Calculated properties

According to r²SCAN, tetragonal BaPd$_{2}$Al$_{2}$ (I4/mmm) has a Ba-site V$_{zz}$ of -1.84 ×10²¹ V/m², a η$_{Q}$(Ba) of 0.00, a modulus of the barium nuclear quadrupole coupling e²Qq/h of 10.5 MHz, a highest pure quadrupole resonance frequency of barium of 5.24 MHz, a Pd-site V$_{zz}$ of -0.51 ×10²¹ V/m² and a η$_{Q}$(Pd) of 0.00.
According to r²SCAN, orthorhombic YScCu$_{4}$ (Immm) has a Cu-site V$_{zz}$ of 5.70 ×10²¹ V/m², a η$_{Q}$(Cu) of 0.21, a modulus of the copper nuclear quadrupole coupling e²Qq/h of 30.3 MHz and a highest pure quadrupole resonance frequency of copper of 15.3 MHz.
According to r²SCAN, SrNiCuAl5 (Imm2) has a Sr-site V$_{zz}$ of 5.56 ×10²¹ V/m², a η$_{Q}$(Sr) of 0.13, a modulus of the strontium nuclear quadrupole coupling e²Qq/h of 41.0 MHz, a highest pure quadrupole resonance frequency of strontium of 6.83 MHz, a Ni-site V$_{zz}$ of -1.12 ×10²¹ V/m² and a η$_{Q}$(Ni) of 0.97.
At the r²SCAN level, monoclinic Pb$_{2}$TiO(AsO$_{4}$)$_{2}$ (P2$_{1}$/c) shows a Ti-site V$_{zz}$ of -7.34 ×10²¹ V/m², a η$_{Q}$(Ti) of 0.08, a modulus of the titanium nuclear quadrupole coupling e²Qq/h of 43.8 MHz and a highest pure quadrupole resonance frequency of titanium of 9.38 MHz.
At the r²SCAN level, tetragonal La$_{2}$YRh$_{4}$As$_{3}$ (P$\bar{4}$m2) shows a La-site V$_{zz}$ of 4.87 ×10²¹ V/m², a η$_{Q}$(La) of 0.05, a modulus of the lanthanum nuclear quadrupole coupling e²Qq/h of 24.3 MHz, a highest pure quadrupole resonance frequency of lanthanum of 5.20 MHz, an Y-site V$_{zz}$ of 6.75 ×10²¹ V/m² and a η$_{Q}$(Y) of 0.00.
At the r²SCAN level, hexagonal ordered Y$_{5}$Ge$_{1.5}$Si$_{1.5}$ (P$\bar{6}$2m) shows a Ge-site V$_{zz}$ of 7.89 ×10²¹ V/m², a η$_{Q}$(Ge) of 0.09, a modulus of the germanium nuclear quadrupole coupling e²Qq/h of 37.4 MHz, a highest pure quadrupole resonance frequency of germanium of 6.23 MHz, a Si-site V$_{zz}$ of 2.95 ×10²¹ V/m² and a η$_{Q}$(Si) of 0.03.
According to r2SCAN+U, trigonal Ba$_{3}$ZnFe$_{2}$O$_{9}$ (P$\bar{3}$m1) has a Zn-site V$_{zz}$ of -0.01 ×10²¹ V/m², a Fe-site V$_{zz}$ of 0.27 ×10²¹ V/m² and a η$_{Q}$(Fe) of 0.00.
At the r²SCAN level, monoclinic Sr$_{8}$IrIn$_{2}$ (C2/m) shows an In-site V$_{zz}$ of -7.15 ×10²¹ V/m², a η$_{Q}$(In) of 0.88, a modulus of the indium nuclear quadrupole coupling e²Qq/h of 134 MHz and a highest pure quadrupole resonance frequency of indium of 20.8 MHz.
According to r2SCAN+U+rVV10, Li2Mn2Cl7 (C2/m) has a Li-site V$_{zz}$ of 0.107 ×10²¹ V/m², a η$_{Q}$(Li) of 0.91, a modulus of the lithium nuclear quadrupole coupling e²Qq/h of 0.104 MHz, a highest pure quadrupole resonance frequency of lithium of 0.059 MHz, a Mn-site V$_{zz}$ of -3.35 ×10²¹ V/m² and a η$_{Q}$(Mn) of 0.83.
According to r²SCAN, tetragonal Hf$_{2}$Ni$_{9}$Sn (P4/mmm) has a Hf-site V$_{zz}$ of 1.85 ×10²¹ V/m², a η$_{Q}$(Hf) of 0.00, a modulus of the hafnium nuclear quadrupole coupling e²Qq/h of 150 MHz, a highest pure quadrupole resonance frequency of hafnium of 32.2 MHz, a Sn-site V$_{zz}$ of 1.03 ×10²¹ V/m² and a η$_{Q}$(Sn) of 0.00.
According to r2SCAN+rVV10, Y6AsP2Te3 (C2/m) has an As-site V$_{zz}$ of 0.61 ×10²¹ V/m², a η$_{Q}$(As) of 0.18, a modulus of the arsenic nuclear quadrupole coupling e²Qq/h of 4.60 MHz, a highest pure quadrupole resonance frequency of arsenic of 2.31 MHz, a P-site V$_{zz}$ of 0.29 ×10²¹ V/m² and a η$_{Q}$(P) of 0.04.
According to r2SCAN+rVV10, triclinic C$_{8}$H$_{10}$FeO$_{4}$ (P$\bar{1}$) has a Fe-site V$_{zz}$ of 9.32 ×10²¹ V/m² and a η$_{Q}$(Fe) of 0.58.